Ni2TiSiGe (space group P4/mmm), superlattice, 2/2 stacking
functional: MACE-MPA-0 (machine-learned potential)
atomic volume: 13.6 A^3/atom

Al3OsHf2 (space group P63/mmc)
functional: r2SCAN+SOC
atomic volume: 16.6 A^3/atom

aluminium diboride (space group P6/mmm)
functional: r2SCAN meta-GGA
atomic volume: 8.4 A^3/atom

In3P2As (space group I-4m2)
functional: GFN1-xTB (tight binding)
atomic volume: 27.0 A^3/atom

SrLiCuO2 (space group Imma), 1 + 1 superlattice
functional: vdW-DF2
atomic volume: 15.3 A^3/atom

ordered ZnSe0.25Te0.75 (space group R3m)
functional: Stillinger-Weber (force field)
atomic volume: 26.9 A^3/atom

Hg3ZnSe2Te2 (space group P3m1)
functional: Stillinger-Weber (force field)
atomic volume: 29.5 A^3/atom

MgCdTe2 (space group Pmmm), 3 + 3 superlattice
functional: r2SCAN meta-GGA
atomic volume: 27.3 A^3/atom

ZnHg5Se2Te4 (space group P3m1)
functional: SevenNet-0 (machine-learned potential)
atomic volume: 33.6 A^3/atom

ordered Ba0.5Sr0.5CdBiH (space group P21/m), superlattice, 2/2 stacking
functional: r2SCAN meta-GGA
atomic volume: 25.4 A^3/atom

Al2PtPdLaAg (space group P2/c), superlattice, 2/2 stacking
functional: r2SCAN+SOC
atomic volume: 19.4 A^3/atom

PtCo2 (space group Pnma)
functional: EAM (force field)
atomic volume: 12.2 A^3/atom

Zr2Cu2AgNaS6 (space group C2/m), superlattice, 2/2 stacking
functional: DFT (PBEsol)
atomic volume: 18.2 A^3/atom

CsHoS2 (space group R-3m)
functional: DFT (PBEsol)
remark: not the ground state
atomic volume: 27.8 A^3/atom

Mg3Cd3S2Te4 (space group Cm)
functional: HSE06 hybrid DFT
atomic volume: 30.4 A^3/atom

ordered Hf0.5Ti0.5Ir (space group P4/mmm), superlattice, 1/1 stacking
functional: optB88-vdW
atomic volume: 16.3 A^3/atom

CuAlPd2 (space group Pmmm), superlattice, 3/3 stacking
functional: SG4
atomic volume: 13.5 A^3/atom

IrRuLaAsSi (space group P4mm), superlattice, 2/2 stacking
functional: DFT (PBEsol)
atomic volume: 17.7 A^3/atom

LiNbO3-type ZnTiO3 (space group R3c)
functional: MACE-MPA-0+D3(BJ) (machine-learned potential)
atomic volume: 10.4 A^3/atom

GaSc2S (space group P63/mmc)
functional: SevenNet-l3i5 (machine-learned potential)
atomic volume: 19.6 A^3/atom

ordered TiFe2Al0.5Ga0.5 (space group Pmma), superlattice, 2/2 stacking
functional: r2SCAN meta-GGA
remark: doubtful
atomic volume: 12.6 A^3/atom

In2Cd2AgNaS6 (space group Pm), superlattice, 1/1 stacking
functional: DFT (PBEsol)
atomic volume: 25.0 A^3/atom

AgYSi (space group P63/mmc)
functional: r2SCAN meta-GGA
atomic volume: 20.7 A^3/atom

ZnMgC (space group P4/nmm), superlattice, 1/1 stacking
functional: DFT-LDA
atomic volume: 11.6 A^3/atom

ReNdGe (space group P4/nmm)
functional: PET-OMat-S (machine-learned potential)
atomic volume: 21.1 A^3/atom

ordered Cd0.5Hg0.5Te (space group P4/mmm), superlattice, 3/3 stacking
functional: PET-OMat-S (machine-learned potential)
atomic volume: 29.3 A^3/atom

NiCo (space group P4/mmm), superlattice, 3/3 stacking
functional: DFT (PBEsol)
atomic volume: 10.4 A^3/atom

ZnMgSr2N (space group P4/mmm)
functional: r2SCAN meta-GGA
atomic volume: 24.0 A^3/atom

ordered Sr0.5Ca0.5O (space group R-3m), superlattice, 2/2 stacking
functional: MACE-MPA-0+D3(BJ) (machine-learned potential)
atomic volume: 15.4 A^3/atom

Zn3Pt (space group I4/mmm)
functional: PET-OMat-S (machine-learned potential)
atomic volume: 14.5 A^3/atom

In2SbAs (space group P4/nmm), 2 + 2 superlattice
functional: MACE-MPA-0 (machine-learned potential)
atomic volume: 26.1 A^3/atom

PdPtZr3Hf3 (space group R-3), superlattice, 2/2 stacking
functional: HSE06 hybrid DFT
atomic volume: 20.1 A^3/atom